Calculated properties

When the reactant complex of the gas-phase abstraction Rh(EtCp)(CO)2 + F → Rh(cyclo[C(CH2CH2)CHCHCHCH])(CO)2 + HF (2S+1 = 2) is calculated with PW6B95-D3(BJ)//ωB97X-D3(BJ) (remark: not checked against measurements), the enthalpy at 298 K relative to the separated reactants is -194.4 kJ/mol. We ran RPBE + defect scattering theory on O at a vacancy of Cu near Cu on Al's site in Cu2Al3 (P-3m1) (replacing one 1a Al atom) (remark: not checked against measurements) and found that its residual resistivity in the dilute limit (averaged over directions) is 25.3 μΩ cm per at.%. We ran optB88-vdW//rev-vdW-DF2 on the reaction Rh(hfac)(CO)2* → Rh(CF3C(O)CC(CF3)O)(CO)2* + H* on Rh(111) precovered with 10.2 Si per nm² (1.57 nm² cell, hfac: hexafluoroacetylacetonate) (remark: the same calculation in rev-vdW-DF2 missed its lab check on clean surfaces' barriers; the surface itself rearranges; the barrier may be too high, as the path starts above the reactants' lowest state) and found that its activation barrier from the adsorbed reactant is 0.85 eV. When N on Si's site near the interface of pseudomorphic Si0.75Ge0.25 on Si(001) (0.3 Å into the Si from interface 1) is calculated with TASK (remark: one site in one model; shallow levels aren't counted), the stable charge with the Fermi level at the VBM of Si0.75Ge0.25 is 0.00 e and the stable charge with the Fermi level at the CBM of Si0.75Ge0.25 is -1 e. We ran DFT (r2SCAN) on the recoil ejection of F from the surface of a-HfO2, initially bare, with O swapped for 2 F at 0.8 nm⁻² (F bonded to 2 Hf atoms of the slab and 0.57 Å lower than the highest atom, initial velocity along the outward normal, 1.19 nm² supercell, T = 0 K) (remark: not checked against measurements; a learned potential made the glass) and found that its frozen-atom removal energy (to take neutral F far away with every atom frozen) is 7.47 eV. We ran r2SCAN+rVV10 on the band of the symmetric C-H stretch of CH3 bonded to O (one mode per cell) at the reacting site before the step OMe* → O* + CH3* (earlier: OMe is adsorbed alone) on Ru(0001) with no preadsorbed species (cell area 1.0 nm²) (remark: such values missed their lab check in r2SCAN+rVV10) and found that its harmonic wavenumber is 3000 cm-1, its anharmonic wavenumber (Morse estimate) is 2869 cm-1 and its harmonic wavenumber with D in place of H is 2144 cm-1. When the etch step Cl2(g) → Cl (on 1 O) + Cl (on 1 Zn) (Cl2 breaking its Cl-Cl bond) on clean amorphous InGaZnO4 surface (1.16 nm² surface cell) is calculated with r2SCAN+rVV10 (remark: one patch of a glass that a learned potential made; the molecule's bond ends only stretched, and its full parting wasn't followed), the change in the cell's outward dipole (with the products adsorbed, from the surface before the step) is -0.07 e Å. We ran hybrid DFT (HSE06) on a Hg-for-Ge substitution (Hg_Ge) in rutile germanium oxide (P4_2/mnm) (charge 0, spin 1, about D2h symmetry, nucleus: Ge with 6 O at 1.84 to 1.91 Å, 3.49 Å from the atom with the most spin, mean of 4 alike) (remark: the isotropic part lacks core polarization) and found that its isotropic ⁷³Ge hyperfine coupling a is 1.29 MHz and its axial ⁷³Ge hyperfine coupling b (A∥ = a + 2b) is -0.18 MHz. When F* on Si-terminated NiSi2(111) (adsorbate density 5.9 F nm⁻² (3/cell), lowest-energy position of the weakest-bound atom, remaining adsorbates on the surface) is calculated with rev-vdW-DF2, the largest displacement of a host atom (in the cell, from all its F atoms together) is 0.14 Å and the strain energy of the host lattice (in the cell, from all its F atoms together) is 0.25 eV. We ran DFT (PBEsol) on the band of the in-plane vibration of H bonded to three Mo (mixed with the up-and-down vibration of H bonded to three Mo; the higher in wavenumber of 2 such; one mode per cell) at the reacting site after the step H2O → OH* + H* (H2O dissociates at a bond to H) on bare Mo(110) (1.1 nm² cell) (remark: not checked against measurements; the product may have lower forms) and found that its infrared intensity (per cell, field normal to the surface) is 0.2 km/mol. We ran hybrid DFT (HSE06) on N-on-O substitution near the SiO2/polar Al0.25Ga0.75N interfaces (Al0.25Ga0.75N(000-1)/a-SiO2, N face, interface 2, 5.5 Å into a-SiO2, site coordinated by 2 Si) (remark: one site in one model) and found that its net spin moment (charge state +1) is 0.00 μB, its length of the N atom's shortest bond, to O (charge state +1) is 1.427 Å and its intrinsic atomic orbital (IAO) charge of the N atom (charge state +1) is -0.69 e. We ran DFT (r2SCAN) on cleavage along the (10-14) plane of aluminium oxide (Al2O3) (R-3c) (corundum-type structure, a cut that shares one atomic plane's atoms between the two sides, with O outermost on both sides) (remark: this cut was chosen for its relaxed work, and a flat one may break fewer bonds) and found that its traction (at a rigid opening of 1.05 Å) is 33.2 GPa, its traction (at a rigid opening of 1.4 Å) is 23.5 GPa, its traction (at a rigid opening of 1.9 Å) is 13.6 GPa, its traction (at a rigid opening of 2.6 Å) is 5.70 GPa and its traction (at a rigid opening of 3.6 Å) is 1.45 GPa. When an O atom (bonded to 1 In, 1 Ga and 1 Zn at 1.83 to 2.04 Å) in amorphous mixed oxide of indium, gallium and zinc in the atomic proportions 3:2:1 (no defects, quench #5) is calculated with LAK on r2SCAN geometries (remark: such values missed their lab check; a learned potential made the glass), the quadrupole coupling C_Q of ¹⁷O is 5.04 MHz. We ran PBE0-D3(BJ)/SMD//B3LYP-D4 on Si(CH3)2(NH2)-NHSiH3 + NH4⁺/F⁻ (aqueous Si–N cleavage, SiCN cluster model) (1 M pre-complexed etchant, +3 explicit H2O, associative route) (remark: this method missed its lab check; ωB97M-V's Si-N barriers are far below those from measured etch rates) and found that its Gibbs energy barrier at 25 °C (largest rise from the reactants or any minimum reached first) is 63.0 kJ/mol and its log10 of the Eyring rate per bond in s⁻¹ (25 °C, 1 mol/L of preassociated etchant) is 1.7. When an O atom (bonded to 2 In and 1 Ga at 1.93 to 2.08 Å) in amorphous mixed oxide of indium, gallium and zinc in the atomic proportions 2:3:1 (no defects, quench #8) is calculated with LAK on r2SCAN geometries (remark: such values missed their lab check; a learned potential made the glass), the quadrupole coupling C_Q of ¹⁷O is -4.79 MHz. We ran r2SCAN+rVV10 on a cluster of 3 Mg atoms on α-cristobalite SiO2(101) terminated by 2.4 OSi(CH3)3 and 2.4 OH groups per square nanometer (unreacted on the surface) (remark: this method missed its lab check; may include a change of the surface itself; an atom lies within the surface; the flat form isn't level) and found that its energy of the heaped or upright form less the flat-lying form is -0.33 eV.